With DFT (PBE), we obtain for U₄Ru₇Sb₆ (#229) a magnetization M of 0.00 μB/atom.
With r2SCAN meta-GGA, we obtain for HoIn (#221) (remark: 4f moments left out) a magnetization M of 0.00 μB/atom.